With r2SCAN with HSE06 band edges, we obtain for a Li substitutional on Be in CdBeSe2 (cadmium beryllium selenide) (space group Pna2_1) (remark: further charges may be stable) a number of unpaired spins in charge state 0 of 1 and a number of unpaired spins in charge state -1 of 0.00.